Simulation summary

Q: What does r2SCAN give for W substituting for Ni at the coincidence interface of NiAl(110) with bcc Ta(110) (substituting on the most open Ni site, one solute atom per 0.70 nm², matched at 2:3 surface cells, rotated by 0°, Ta strained by 0.1% and 0.1%) (remark: not checked against measurements; an idealized interface, with no sites tried inside the Ta)?
A: The E_seg relative to a substitutional site in bulk NiAl (negative if bound) is -0.86 eV.

Q: What does PBEsol give for tantalum substituted for aluminum at the coincidence-site-lattice (CSL) interface of NiAl(110) and Ru(0001) (one solute per 0.93 nm² of interface, lattice-matched at 8:15 surface cells with a 30° twist, mismatch strain of -0.2% and -2.2% taken up by Ru) (remark: not checked against measurements; an idealized interface, with no sites tried inside the Ru)?
A: The impurity segregation energy at the most favourable site with respect to a substitutional lattice site in bulk NiAl (negative = exothermic) is -0.51 eV.

Q: What does r2SCAN give for substitutional W at the Al site of the Σ5 (210)[001] symmetric tilt grain boundary in CsCl-type NiAl (Al substitutional site, 1.9 Å off the boundary plane, 1 solute/0.73 nm²) (remark: not checked against measurements)?
A: The E_seg relative to a substitutional site in bulk NiAl (negative if bound) is -0.58 eV.